orthorhombic Ba3O9Ti2Zr in Pmm2, #25, +3% biaxial strain in the (010) plane; DFT-r2SCAN; longest distance from O to its first shell of neighbours 2.191 Å; strain normal to the (010) plane -1.855 %
montroydite (HgO) in Pnma, #62, -0.75% uniaxial strain along [100]; r2SCAN+D3(BJ); longest distance from O to its first shell of neighbours 2.062 Å; mean transverse strain 0.347 %